Computed values

compound  space group  system  theory  remark  result
β-V2O5  -  germanium-on-oxygen substitution (site 5 of 5), 1 in 20  B3LYP  -  theoretical gap between filled and empty levels 1.254 eV; net spin moment of the cell 4 μB
Hf4SSeTe6  Pm  -  r²SCAN+D3(BJ)  -  theoretical gap between filled and empty levels 0.097 eV
Ga3AlN3P  R3m  carbon-on-nitrogen substitution, 1 in 12  HSE06  -  theoretical gap between filled and empty levels 0.729 eV; net spin moment of the cell 1 μB; largest spin moment on one atom 0.391 μB
SrZnBiF  P4/nmm  -  r²SCAN+rVV10+SOC  -  theoretical gap between filled and empty levels 0.000 eV
ilmenite-type CoMnO3  -  neutral manganese vacancy, 40-atom cell  Hartree-Fock  -  theoretical gap between filled and empty levels 8.191 eV
GaAl6N3P4  R3m  neutral nitrogen vacancy (next to 3 Al and 1 Ga), 42-atom cell  r2SCAN  -  theoretical gap between filled and empty levels 0.000 eV
CuBS2  I-42d  Sb substituting for Cu, 1 in 8  HISS  -  theoretical gap between filled and empty levels 1.142 eV
BaCoP2O7  P-1  nitrogen-on-oxygen substitution (site 2 of 7), 7.14% N  HSE06  doubtful: two programs disagree under PBEsol  theoretical gap between filled and empty levels 2.657 eV
TaCl4  C2/m  neutral chlorine vacancy (site 3 of 3), 40-atom cell  HISS  -  theoretical gap between filled and empty levels 1.206 eV; net spin moment of the cell 1 μB; largest spin moment on one atom 0.429 μB
Ba5Ta4O15  P-3m1  ruthenium-on-tantalum substitution (3-fold site), 1 in 4  PBEsol  -  theoretical gap between filled and empty levels 0.630 eV
InGa3P3Sb  Pm  Si substituting for In, 1 in 4  LDA  -  theoretical gap between filled and empty levels 0.000 eV
α-Zn3V2O8  -  carbon-on-zinc substitution (site 2 of 2), 1 in 6  HSE06  -  theoretical gap between filled and empty levels 2.514 eV
K4CdCl6  R-3c  neutral interstitial cadmium, 44-atom cell  TASK  -  theoretical gap between filled and empty levels 3.442 eV
GeS2  Pc  Ir substituting for Ge (site 5 of 6), 1 in 12  HSE06  -  theoretical gap between filled and empty levels 1.270 eV; net spin moment of the cell 1 μB; largest spin moment on one atom 0.416 μB
RuAl2  Fddd  Na substituting for Al, 1 in 32  r²SCAN+rVV10+SOC  -  theoretical gap between filled and empty levels 0.000 eV
Cu2CdSnS3Se  Cm  neutral interstitial sulfur, 32-atom cell  LDA  -  theoretical gap between filled and empty levels 0.045 eV